Calculated properties

[HSE06] monoclinic ZrO₂ in #14, Y–F defect pair (Y_{Zr}–Fᵢ) (remark: Y_Zr–F_i(0) can rearrange into a lower defect; the host may rearrange around Y_Zr–F_i(0); Y_Zr–F_i can rearrange into a lower defect; shallow levels aren't counted): max. stable charge state = 0 e